DFT results

SrPbNb2O6 in P4/mmm by GGA-PBE => calculated electronic band gap 0.00 eV
GaLaO₄Sr in I4mm by GW (G₀W₀@PBE) => calculated electronic band gap 5.23 eV